[r2SCAN+rVV10] amorphous TiO2 film surface with an areal OH density of 4.1/nm², reaction O-H* + Hf(NMe2)4 → O-Hf(NMe2)3* + HNMe2 (Hf(NMe2)4 = tetrakis(dimethylamido)hafnium) at a full inhibitor layer of 3-hexyne (bound by hexyne + H* → C6H11*; 2.7 per nm²), less one molecule per cell,, 1.46 nm² of surface per supercell (remark: one patch of a glass that a learned potential made): Bader charge of the reacting H atom at the transition state = 0.60 e, Bader charge of the reacting Hf atom at the transition state = 2.51 e, Bader charge of the reacting N atom at the transition state = -1.23 e
[r2SCAN+rVV10] bare Ru(0001), reaction tBuCOOH → O2CtBu* + H* (by O-H scission; tBuCOOH = pivalic acid), 1.01 nm² cell: Bader charge of the reacting H atom at the transition state = 0.24 e
[r2SCAN+rVV10] OH-covered a-SiO2 with 4.1 OH nm⁻², reaction O-H* + SiHMe(OEt)2 → O-SiHMe(OEt)* + EtOH (first ligand exchange), slab model with a 1.45 nm² lateral cell (remark: one patch of a glass that a learned potential made): Bader charge of the reacting H atom at the transition state = 0.64 e, Bader charge of the reacting Si atom at the transition state = 3.08 e
[r2SCAN+rVV10] β-Si3N4(0001) with mixed OH/NH termination (6.0 and 6.0 groups per nm², respectively), reaction O-H* + butanal → O-(butanal·H)*, 1.50 nm² of surface per supercell (remark: an unconfirmed saddle; the slab has a lower form): Bader charge of the reacting H atom at the transition state = 0.49 e, Bader charge of the reacting C atom at the transition state = 1.04 e
[r2SCAN+rVV10] clean a-HfO2, etch step *OH + *OH → *O + H2O(g) (H2O forming from OH and a neighbouring OH; once the site has reacted with 2 HCl), periodic surface cell, 1.19 nm² in area (remark: one patch of a glass that a learned potential made): Bader charge of the reacting H atom at the transition state = 0.65 e
[r2SCAN+rVV10] monoclinic ZrO2(-111), hydroxylated (4.5 bridging OH per nm²), reaction O-H* + Hf(NO3)4 → O-Hf(NO3)3* + HNO3, 1.33 nm² of surface per supercell (remark: the saddle may be that of another motion): Bader charge of the reacting H atom at the transition state = 0.66 e, Bader charge of the reacting Hf atom at the transition state = 2.65 e